Computed values

## CsCuNiSe<sub>2</sub> (#119)
GGA-PBE results
magnetization M: 0.00 μB/atom

## LaRu<sub>3</sub>Si<sub>2</sub> (#191)
GGA-PBE results
magnetization M: 0.00 μB/atom

## BaLaAl<sub>6</sub> (#129)
r²SCAN results
remark: the magnetic order is undecided
magnetization M: 0.00 μB/atom

## BaHgO<sub>2</sub> (#166)
r²SCAN results
magnetization M: 0.00 μB/atom

## NiCuAl2 (P-3m1)
r²SCAN results
magnetization M: 0.00 μB/atom

## KLiSiF<sub>6</sub> (#131)
r²SCAN results
magnetization M: 0.00 μB/atom

## Hf<sub>2</sub>TaSe<sub>2</sub>S<sub>4</sub> (#166)
r²SCAN results
magnetization M: 0.09 μB/atom

## YCo<sub>3</sub> (#166)
r²SCAN results
magnetization M: 1.01 μB/atom
lab value: saturation moment per atom 0.38 μB (crystalline, average Co moment)

## Cs<sub>2</sub>Al<sub>2</sub>Sb<sub>2</sub>O<sub>7</sub> (#164)
r²SCAN results
magnetization M: 0.00 μB/atom

## LaNiSi (#109)
r2SCAN+rVV10 results
magnetization M: 0.00 μB/atom

## Li<sub>2</sub>RaBaH<sub>6</sub> (#123)
r²SCAN results
magnetization M: 0.00 μB/atom

## KRh2B2H (P4/mmm)
r²SCAN results
magnetization M: 0.00 μB/atom